Simulation summary

HISS predicts that an O vacancy with added 2 F near the interface of SiO2 on Si0.75Ge0.25(001) strained to Si (0.4 Å into the amorphous SiO2 from interface 1) (remark: one site in one model; not checked against measurements) has a passivation energy ΔE$_{pass}$ w.r.t. molecular F$_2$ at E$_F$ − E$_{VBM}$ = E$_g$/2 in Si$_{0.75}$Ge$_{0.25}$ (< 0 if exothermic) of -8.88 eV and a passivation reaction energy (negative if exothermic) from 2 HF, releasing H2 (Fermi level at mid-gap of Si0.75Ge0.25) of -2.80 eV.